First-principles data

compound  case  functional  remark  result
*CH₂OH → *HCHO + *H over Pt(111)  -  r²SCAN+rVV10//rev-vdW-DF2  the same calculation in rev-vdW-DF2 missed its lab check  activation energy (E_a) relative to the adsorbed reactant state 0.74 eV
the reaction Mo(C6H6)* → Mo(cyclo[CCHCHCHCHCH])* + H* on Si-terminated Mo3Si(110)  -  optB88-vdW//rev-vdW-DF2  the same calculation in rev-vdW-DF2 missed its lab check  activation energy (E_a) relative to the adsorbed reactant state 1.75 eV
splitting of adsorbed IrF into iridium and fluorine adatoms on the (111) face of iridium already covered with 2.9 iodine atoms per square nanometer  1.03 nm² cell  optB88-vdW//rev-vdW-DF2  the same calculation in rev-vdW-DF2 missed its lab check on clean surfaces' barriers  activation energy (E_a) relative to the adsorbed reactant state 1.20 eV; reverse E_a relative to isolated adsorbed products 0.48 eV; change in apparent activation energy relative to the clean surface, both measured from the gas phase -0.07 eV
the reaction CCHCHC(C)C* → CCHCHCC* + C* on Ru(10-15)  -  optB88-vdW//rev-vdW-DF2  the same calculation in rev-vdW-DF2 missed its lab check  activation energy (E_a) relative to the adsorbed reactant state 1.19 eV
reaction Ti(CH3CH(CH3)O)(NH)* → Ti(CH3CH(CH3)O)* + NH* on N/Ti-terminated TiN(100)  -  optB88-vdW//rev-vdW-DF2  the same calculation in rev-vdW-DF2 missed its lab check  activation energy (E_a) relative to the adsorbed reactant state 2.78 eV
reaction Rh(cod)* → Rh(cyclo[CH2CH2CHCHCH2CHCHCH])* + H* on Rh(111) precovered with 4.0 N per nm²  1.01 nm² cell, cod: 1,5-cyclooctadiene  r²SCAN+rVV10//rev-vdW-DF2  the same calculation in rev-vdW-DF2 missed its lab check on clean surfaces' barriers; the barrier may be too low, as DFT didn't follow the whole path; the slab's lower magnetic state isn't used  activation energy (E_a) relative to the adsorbed reactant state 1.15 eV; reverse E_a relative to isolated adsorbed products 0.62 eV; change in apparent activation energy relative to the clean surface, both measured from the gas phase -0.03 eV
PH* → H* + P* on Al-terminated θ-CuAl₂(001)  -  r²SCAN+rVV10//rev-vdW-DF2  the same calculation in rev-vdW-DF2 missed its lab check  activation energy (E_a) relative to the adsorbed reactant state 0.51 eV
*BCl₃ → *BCl₂ + *Cl over Mo(111)  -  RPBE//rev-vdW-DF2  -  activation energy (E_a) relative to the adsorbed reactant state 0.03 eV; E_a,app (from the gas-phase reactant) -1.50 eV
elementary step MoF₆* + * → MoF₅* + F* on tetragonal MoSi₂(112) with Si termination  -  RPBE//rev-vdW-DF2  the saddle is mainly another motion than the bond's breaking  activation energy (E_a) relative to the adsorbed reactant state 0.40 eV; E_a,app (from the gas-phase reactant) -1.52 eV
decomposition of a surface-bound C6 chain to 2 CCC adsorbates on aluminum-terminated RuAl(100)  chain-C6: a chain of bare carbon atoms  rev-vdW-DF2  this method missed its lab check  activation energy (E_a) relative to the adsorbed reactant state 1.73 eV
*CH₂C(CH₂)NH₂ → *CH₂C(CH₂)NH + *H over Cu(111)  -  RPBE//rev-vdW-DF2  -  activation energy (E_a) relative to the adsorbed reactant state 1.45 eV
the reaction SiH2* → SiH* + H* on Co/Si-terminated CoSi(100)  -  optB88-vdW//rev-vdW-DF2  the same calculation in rev-vdW-DF2 missed its lab check; the top lies below the separated reactants or products  activation energy (E_a) relative to the adsorbed reactant state 0.19 eV
decomposition of surface-bound CH₃NH to surface-bound CH₃ and NH on aluminum-terminated Al₃Ta(110)  -  RPBE//rev-vdW-DF2  the program warned about an electronic state  activation energy (E_a) relative to the adsorbed reactant state 2.11 eV
surface dissociation step SiClI₂* + * → SiI₂* + Cl* on Ni/Si-terminated NiSi(111)  -  rev-vdW-DF2  this method missed its lab check  activation energy (E_a) relative to the adsorbed reactant state 0.23 eV
CH₃CH(CH₃)NCHCNCH(CH₃)CH₃_ads → CH₃CH(CH₃)NCHCNC(CH₃)CH₃_ads + H_ads on silicon-terminated NiSi₂(111)  -  r²SCAN+rVV10//rev-vdW-DF2  the same calculation in rev-vdW-DF2 missed its lab check  activation energy (E_a) relative to the adsorbed reactant state 0.67 eV
dissociation of adsorbed CH into C* and H* on Co(0001)  -  optB88-vdW//rev-vdW-DF2  the same calculation in rev-vdW-DF2 missed its lab check  activation energy (E_a) relative to the adsorbed reactant state 1.09 eV